r2SCAN+rVV10 predicts that a Co atom (bonded to 7 C) of intact adsorbed CoCp(CO)2 on bare MgO(100) (coverage 0.71 per nm²) has a shortest bond length Co-C of 1.71 Å, a longest bond length Co-C of 2.09 Å and a height above the adsorbate-free surface's top heavy atom of 3.4 Å.